Computed values

Calculations on zirconium substituting for hafnium neighboring titanium substituting for hafnium (Zr_Hf–Ti_Hf) in monoclinic HfO2 (P21/c, #14) (charge -1, spin 1/2, about C1 symmetry, nucleus: Ti with 7 O at 2.03 to 2.32 Å, part of the defect and with the most spin) with PBEsol on HSE06 geometries yield a Voronoi spin population of the atom of 0.816 electrons. Calculations on magnesium substituting for silicon neighboring fluorine substituting for carbon (Mg_Si–F_C) in 4H-SiC (P63mc, #186) (4H polytype, charge 0, spin 1/2, on the hexagonal site of C and the quasi-cubic site of Si, about C1 symmetry, nucleus: Si with 4 C at 1.88 to 1.89 Å, 2.92 Å from the atom with the most spin) with PBEsol on HSE06 geometries (remark: this charge is never the stable one) yield a Voronoi spin population of the atom of 0.021 electrons.